When C3IN (P21/m, monoclinic) (at 6 GPa) is calculated with HSE06+D3, the theoretical bandgap energy is 3.17 eV.
We ran HSE06 on Ti2PdTe3Se3 (R3) (on the lattice of PdPt2Te3Se3) and found that its theoretical bandgap energy is 0.00 eV.